Calculated properties

- Sr4Be3Si3F2 (space group R3m): r2SCAN meta-GGA compression modulus 62 GPa
- cesium potassium silver chloride Cs2KAgCl6 (space group Fm-3m): r2SCAN+rVV10 V/N 31.2 Å³/atom
- K2FeIO6 (space group P-31c): r2SCAN+U calculated minimum direct band gap 2.12 eV
- potassium chromium vanadium fluoride KCrVF6 (space group I-4m2): r2SCAN+U net magnetization 0.00 μB per atom